First-principles data

According to HSE06, Sn2GeSi (Pmm2) (-1.5% uniaxial strain along [010]) has a DOS within ~0.2 eV of E_F of 0.017 states/eV per atom.

At the revTPSS level, InAl3Sb2P2 (P3m1) (+1% uniaxial strain along [1-100]) shows a calculated E_gap of 0.24 eV.

At the LDA level, ZnIrFe₂ (P4/mmm) shows a DOS within ~0.2 eV of E_F of 0.692 states/eV per atom, an average band velocity magnitude at E_F of 3.783 10⁵ m/s, a near-E_F spin polarization of -26.60 % and a maximum spin magnetic moment on a single atom of 2.712 Bohr magnetons.

According to r²SCAN, Na₂K₄PAs (P-6m2) has a volume per atom of 31.3 Å³ per atom.